Computed values

GaGeS in R-3m was studied in r²SCAN+D4, where its mean electron effective mass equals 0.18 electron masses.
Within DFT-PBEsol, rock-salt lanthanum monophosphide is found to have a mean linear thermal expansion at 300 K in the full quasi-harmonic approximation by PBEsol of 9.1 10⁻⁶/K and a share of the other modes' expansion at 300 K that stiffening modes cancel, by PBEsol of 1 %.